Simulation summary

Calculations on Sc4Se3STe2 [C2] (-1% biaxial strain in the (010) plane) with DFT-PBEsol yield an atomic volume of 25.1 Å³ per atom.
Calculations on LuH2S2Cl [P21/m] with DFT (r2SCAN) yield a mean high-frequency relative permittivity of 4.005 and a mean long-wavelength refractive index of 2.001.
With MEAM (force field), we obtain for Co4Mn [I4/m] an atomic volume of 11.2 Å³ per atom.
With PET-OMAD-S (machine-learned potential), we obtain for WSTe [F-43m] (constrained to the SnSTe lattice) (remark: without LO-TO splitting) a highest optical phonon frequency at Γ of 400 cm^-1.
Calculations on niobium diphosphide (NbP2) [C2/m] (+2.4% axial strain in the [010] direction) with hybrid DFT (HSE06) yield an atomic volume of 15.9 Å³ per atom.
Calculations on AlCo4Nb [F-43m] with SG4 yield an atomic volume of 11.8 Å³ per atom.
Calculations on InZnLaSr [F-43m] with hybrid DFT (HSE06) yield a calculated E_gap of 0.00 eV.
With DFT-PBEsol, we obtain for Sc2B3C [Imm2] a ΘD (elastic) of 1158 K.